{"compound": "cubic Al2FeO4", "space_group": "#227", "method": "r²SCANh", "calculated Eg [eV]": 2.5}